DFT results

AgKCsSbCl6 (F-43m, #216)
functional: r²SCAN
remark: doubtful: it includes the strain energy of another functional's geometry
energy of mixing ΔE_mix (reference states: Cs2AgSbCl6 and K2AgSbCl6, both in space group Fm-3m): 0.765 meV atom⁻¹